Simulation summary

- orthorhombic Cu4AuPd5 (Amm2): r²SCAN mean distance from Pd to its 12 nearest neighbours 2.716 Å
- Cu3Au-type Mn3Sb(111) surface, 4.3 Å film: rev-vdW-DF2 work function 4.42 eV
- H3CdSI3 (P1), sheet, 4 layers: rVV10 calculated band gap 0.82 eV
- orthorhombic Sn2CaSr3O8 (Amm2): WC mean electron mass 0.35 electron masses